DFT results

With DFT-r2SCAN, we obtain for Zr3Hg (Pm-3n) a shear modulus of 64 GPa and a Young's modulus of 161 GPa. Calculations on VMg4O5 (I4/m, tetragonal) with DFT-HSE06 (remark: without scattering by spins) yield a lattice thermal conductivity along a at 300 K by the Boltzmann equation in HSE06 of 31.92 W/(m K), a lattice thermal conductivity along b at 300 K by the Boltzmann equation in HSE06 of 31.92 W/(m K), a lattice thermal conductivity along c at 300 K by the Boltzmann equation in HSE06 of 33.04 W/(m K), a mean lattice thermal conductivity with one isotope of each element at 300 K by the Boltzmann equation in HSE06 of 33.81 W/(m K) and a lattice thermal conductivity in its best direction at 300 K by the Boltzmann equation in HSE06 of 33.04 W/(m K). Calculations on BiAgP2S6 (P-1, triclinic) with r2SCAN+rVV10 yield a bulk modulus of 29 GPa. Calculations on CrCuO4 (Cmcm, orthorhombic) with r2SCAN+U, with HSE06's ε∞ yield a static permittivity of 7.7. With G0W0 from PBEsol, we obtain for tetragonal Fe3B (I-4, tetragonal) a lifetime of electrons at 2 eV by G0W0 from PBEsol of 2.9 fs, an inelastic mean free path of electrons at 2 eV by G0W0 from PBEsol of 0.5 nm, an inelastic mean free path of electrons at 5 eV by G0W0 from PBEsol of 0.3 nm, a lifetime of holes at 2 eV by G0W0 from PBEsol of 3.0 fs, an inelastic mean free path of holes at 2 eV by G0W0 from PBEsol of 0.2 nm and a ratio of majority to minority electrons' paths at 2 eV by G0W0 from PBEsol of 9.5. With derived from AMSET without the carriers' screening of phonons (r2SCAN's bands fitted to HSE06's, with spin-orbit coupling), and from the phonons' Boltzmann equation (r2SCAN), we obtain for ScVO8Te2 (P21/c, monoclinic) a peak figure of merit with electrons at 900 K for the lattice scaled from 300 K of 0.017. Calculations on GaCdPS (R3m, rhombohedral) with DFT-r2SCAN yield a lattice thermal conductivity along a at 300 K by the Boltzmann equation in r2SCAN of 20.57 W/(m K), a lattice thermal conductivity along b at 300 K by the Boltzmann equation in r2SCAN of 20.57 W/(m K), a lattice thermal conductivity along c at 300 K by the Boltzmann equation in r2SCAN of 15.89 W/(m K), a free path beyond which half of the heat is carried at 300 K by the Boltzmann equation in r2SCAN of 124.6 nm, a mean lattice thermal conductivity with one isotope of each element at 300 K by the Boltzmann equation in r2SCAN of 20.05 W/(m K) and a share of the heat-carrying phonons' scattering that is by four-phonon collisions at 300 K by the Boltzmann equation in r2SCAN of 17.0 %. With r2SCAN0, we obtain for In4SnSe4 (Pa-3) a volume of 29.4 Å³/atom. Calculations on Ca4PdO6 (R-3c) with DFT-r2SCAN yield a bulk modulus of 120 GPa. Calculations on Na4TeO5 (P-1, triclinic) with DFT-r2SCAN yield an energy of formation of -1.70 eV/atom. With DFT-r2SCAN, we obtain for the (10-12) surface of MoCo3 (P-6m2) a surface energy of 2.17 J/m2. With DFT-PBEsol, we obtain for the (041) surface of YCrB4 (Pbam) a work function of 4.03 eV.